Calculated properties

Formula  System  Theory  C_Q(⁶⁷Zn) [MHz]  Asymmetry parameter of the electric-field-gradient (EFG) tensor  Voronoi spin population of the atom [electrons]  PAW-sphere s spin population of the atom [electrons]  PAW-sphere p spin population of the atom [electrons]  d-orbital spin population in the atom's PAW sphere [electrons]
ZnO  point defect Se_O, charge +1, spin 1/2, about C1 symmetry, nucleus: Zn with 3 O at 1.93 to 1.95 Å and 1 Se at 2.39 Å, 2.39 Å from the atom with the most spin  HSE06  30.2  0.37  0.023  -0.003  0.003  0.015